gaseous NbF4(OtBu)⁻, doublet, anion of: (tert-butoxo)tetrafluoroniobium; ωB97X-D3(BJ); min. Nb-F distance (centre to ligand) 1.908 Å; maximum centre-to-ligand Nb–F distance 2.008 Å; distance between the niobium and oxygen atoms 1.940 Å; minimum bond angle θ(F–Nb–F) 89 degrees; largest angle subtended at Nb by two F atoms 176 degrees; smallest ∠(F–Nb–O) 91 degrees